| compound | system | method | remark | mean formation energy per adsorbate at 0.8 per nm², against O2(g) [eV] | mean formation energy per adsorbate at 2.4 per nm², against O2(g) [eV] | mean formation energy per adsorbate at 5.6 per nm², against O2(g) [eV] | mean formation energy per adsorbate at 11.2 per nm², against O2(g) [eV] | mean formation energy per adsorbate at 13.6 per nm², against O2(g) [eV] | mean formation energy per adsorbate at 16.8 per nm², against O2(g) [eV] |
|---|---|---|---|---|---|---|---|---|---|
| layer of adsorbed O atoms on Mo/Si-terminated tetragonal MoSi2(110) | slab cell with a surface area of 1.25 nm² | optB88-vdW//rev-vdW-DF2 | not checked against measurements | -3.49 | -3.42 | -3.39 | -3.29 | -3.25 | -3.21 |